When CeCuHf2N4 (Cmcm) is calculated with HSE06, the net magnetic moment μ is 0.10 μB per atom. We ran PET-OMat-S (machine-learned potential) on Nb5CN4 (R-3m) and found that its compression modulus is 275 GPa. We ran PET-MAD-S 1.6 (machine-learned potential) on AlGa3N3P (Pm) and found that its E_f is -0.65 eV/atom. We ran r2SCAN on MnCo3 (P63/mmc) (-2% biaxial strain in the (0001) plane) (remark: doubtful) and found that its mean atomic volume is 11.2 Å3/atom. When SnNaAs (P6_3mc) is calculated with TASK, the me* is 0.30 m0. We ran HISS on Zn3BeN2O (P4/mmm) and found that its mean atomic volume is 10.0 Å3/atom. When Mn2PdCo3 (Amm2) is calculated with PBEsol (remark: doubtful), the E_f is 0.08 eV/atom. When TaLaSr2O6 (C2/m) (-2% biaxial strain parallel to (001)) is calculated with HSE06, the computed minimum vertical band gap is 5.380 eV, the E(ε) − E(0) is 7.351 meV per atom and the avg. in-plane stress (+ = tension) is -3.716 GPa. When InCu6Pt (P-6m2) is calculated with r2SCAN, the N(E) within ~0.2 eV of EF is 0.328 states/eV per atom. When WNbNaO6 (P-42_1m) (+1% biaxial strain parallel to (001)) is calculated with DD-RSH-CAM, the computed energy band gap is 4.96 eV. We ran r2SCAN on Mo2Cr2C3 (C2/m) (-0.75% uniaxial strain along [010]) and found that its a is 10.11 angstrom, its b is 3.001 angstrom, its lattice parameter c is 5.087 angstrom, its ρ is 7.468 g/cm³, its mean NN distance is 1.995 angstrom and its shortest C–X distance (X in the first shell) is 1.947 angstrom. We ran r2SCAN on ordered CdSe0.75Te0.25 (Cm) (+1.2% biaxial strain parallel to (100)) and found that its maximum first-shell bond length around selenium is 2.706 angstrom and its (100) out-of-plane strain is -1.048 %. We ran HSE06 on Ni4RuCo3Si4 (P-1) (+2% biaxial strain parallel to (100)) and found that its N(E) within ~0.4 eV of EF is 0.494 states/eV per atom. When Ta4Te5S3 (Cm) is calculated with optB88-vdW, the N(E) within ~0.4 eV of EF is 0.644 states/eV per atom. When NbAlO4 (P2_12_12) (-1% biaxial strain parallel to (100)) is calculated with optPBE-vdW, the E(ε) − E(0) is 2.374 meV per atom and the avg. in-plane stress (+ = tension) is -3.400 GPa. When IrMnLiO6 (P-31m) is calculated with vdW-DF2 (remark: doubtful: it includes the strain energy of another functional's geometry), the energy relative to the P312 ordering is 50.64 meV per atom.